Calculated properties

## AlBr$_4$Cu (P$\bar{4}$2c, tetragonal)
r2SCAN+rVV10 results
shear modulus: 10 GPa
Young's modulus: 25 GPa

## Sb$_2$ScY(10$\bar{1}$4) (R$\bar{3}$m, rhombohedral), slab: large
r2SCAN results
adsorption energy of H by r2SCAN: 0.80 eV
adsorption energy of CO by r2SCAN: -0.77 eV
adsorption energy of H less that of CO by r2SCAN: 1.57 eV